Calculated properties

TlSr2GdTe4 in I4/mmm
functional: r2SCAN
ΔE_f: -1.58 eV/atom

Na2FeO3 in C2
functional: r2SCAN
ΔE_f: -1.65 eV/atom